Calculated properties

Task: estimate the DD-PBE0 on HSE06 geometries result for Os on Hf's site in monoclinic HfO2 (P21/c) (charge 0, spin 1, about C1 symmetry, nucleus: Hf with 7 O at 2.04 to 2.29 Å, 3.35 Å from the atom with the most spin, mean of 2 alike) (remark: hardly checked against measurements for such a metal; the isotropic part lacks core polarization).
Answer: ¹⁷⁷Hf isotropic hyperfine parameter a$_{iso}$ 8.37 MHz and ¹⁷⁷Hf anisotropic hyperfine parameter b (A∥ = a + 2b) 0.47 MHz